Simulation summary

tetragonal ordered Mg<sub>0.2</sub>Hg<sub>0.8</sub>Se<sub>0.4</sub>Te<sub>0.6</sub> (I-4m2, #119) by DFT (r2SCAN) -> formation energy -0.4 eV/atom
tetragonal Au<sub>5</sub>AgSi (P4/mmm, #123) by PBEsol+D3(BJ) (remark: doubtful: it includes the strain energy of another functional's geometry) -> formation energy 0.0 eV/atom